DFT results

Within r2SCAN on r2SCAN+rVV10 geometries, reacted BCl3 (split into CH3BCl2 (with CH3 from the slab, with no bond to the surface) and Cl (on Si)) on amorphous SiO2 bearing 2.1 trimethylsiloxy (OSiMe3) groups and 2.1 OH per nm² (adsorbed at a surface density of 0.69 × 10¹⁴ per cm²) (remark: one small patch, and a learned potential made the glass; the surface is metastable, as it has a lower form; other products may be lower) is found to have a change in the vacuum energy level from the adsorbate-free to the adsorbate-covered surface of 0.23 eV.